First-principles data

compound & case & functional & remark & binding energy E$_b$ of the molybdenum 3d5/2 level with respect to the Fermi energy after calibration to one experimental line [eV] & binding energy offset of the molybdenum 3d5/2 photoemission peak from the substrate's own peak [eV] & initial-state contribution to the Mo 3d5/2 core-level shift relative to the substrate peak [eV] & Mo 3d5/2 final-state shift vs. the substrate line [eV] \\
\hline
pristine Mo(110) & surface Mo atom (bonded to 10 Mo, and to O of the adsorbate; level with the adsorbate-free surface's top heavy atom; one of 3 alike) beside intact adsorbed tBuCOOH, coverage = 0.89/nm2 & r2SCAN ΔSCF on r2SCAN+rVV10 geometries & its lab check passed, but had no case like this & 227.85 & -0.05 & 0.08 & -0.13 \\